Simulation summary

rhombohedral Sn₂Hf₂C₃O (R3̄m), at 15 GPa
functional: TM
electronic DOS in a window of about ±0.2 eV centered on the Fermi energy: 0.298 states/eV per atom

trigonal MnCa₂I₆ (P3̄1m), at 1 GPa
functional: rev-vdW-DF2
maximum local spin moment: 4.332 μB